First-principles data

formula; symmetry; method; remark; mixing energy relative to Pb8Se3Te5 and Pb8Se3S5 in the P2/m structure [meV atom⁻¹]
Pb8Se3TeS4; Pm; vdW-DF3-opt1; doubtful: it includes the strain energy of another functional's geometry; 14.73